formula  case  theory  remark  energy of the transition state relative to the neutral passivated site alone and HF in the gas [eV]  reaction energy from separated reactants to separated products [eV]
a Ge dangling bond (backed by two Ge and one O) near the interface of Al2O3 on Ge(001)  0.3 Å into the Ge from interface 2, the lower (001) face of Ge against Al2O3, total charge 0, reaction: Ge-H + HF → Ge-F + H2  r2SCAN  one path at one site in one model; not checked against measurements  1.39  -0.08